tetragonal P4mm BaTiO<sub>3</sub>(001) ferroelectric capacitor with Al(001) electrodes under short-circuit boundary conditions, 16 cation planes thick, ending in TiO2 below and BaO above, fcc Al strained to fit the film, abrupt single-domain model, polarized toward the top interface, polarity named as it started, planes counted from the interface that the polarization points away from / r2SCAN+rVV10 (remark: not checked against measurements; the film lost most of its polarization as it relaxed; an electrode reconstructed) / cation–anion polar displacement along the film normal in cation plane 13 -0.16 Å / cation–anion polar displacement along the film normal in cation plane 14 -0.17 Å / cation–anion polar displacement along the film normal in cation plane 15 -0.20 Å / cation–anion polar displacement along the film normal in cation plane 16 -0.53 Å
tetragonal P4mm KNbO<sub>3</sub>(001) ferroelectric capacitor with Ag(001) electrodes under short-circuit boundary conditions, 16 cation planes thick, ending in NbO2 below and KO above, fcc Ag strained to fit the film, abrupt single-domain model, polarized toward the top interface, reached by spontaneous reversal from the opposite polarity, planes counted from the interface that the polarization points away from / r2SCAN+rVV10 (remark: not checked against measurements) / cation–anion polar displacement along the film normal in cation plane 13 0.20 Å / cation–anion polar displacement along the film normal in cation plane 14 0.15 Å / cation–anion polar displacement along the film normal in cation plane 15 0.20 Å / cation–anion polar displacement along the film normal in cation plane 16 0.03 Å
a shorted capacitor of tetragonal (P4mm) PbZr0.5Ti0.5O3 (001) between NiO2-ended LaNiO3(001) electrodes, 17 cation planes thick, ending in PbO, ordered alloy, cubic perovskite LaNiO3 strained to fit the film, abrupt single-domain model, planes counted from the interface that the polarization points away from / r2SCAN+rVV10 (remark: not checked against measurements; the electrode is strained by up to 5.1%) / cation–anion polar displacement along the film normal in cation plane 13 0.41 Å / cation–anion polar displacement along the film normal in cation plane 14 0.31 Å / cation–anion polar displacement along the film normal in cation plane 15 0.40 Å / cation–anion polar displacement along the film normal in cation plane 16 0.32 Å / cation–anion polar displacement along the film normal in cation plane 17 0.38 Å
tetragonal (P4mm) PbTiO<sub>3</sub>(001) sandwiched between SrO-terminated SrRuO<sub>3</sub>(001) electrodes under short-circuit conditions, 17 cation planes thick, ending in TiO2, cubic perovskite SrRuO3 strained to fit the film, abrupt single-domain model, with Sn in place of all the outermost cations at its top interface, polarized toward the top interface, planes counted from the interface that the polarization points away from / r2SCAN+rVV10 (remark: not checked against measurements) / cation–anion polar displacement along the film normal in cation plane 13 0.13 Å / cation–anion polar displacement along the film normal in cation plane 14 0.15 Å / cation–anion polar displacement along the film normal in cation plane 15 0.13 Å / cation–anion polar displacement along the film normal in cation plane 16 0.15 Å / cation–anion polar displacement along the film normal in cation plane 17 0.19 Å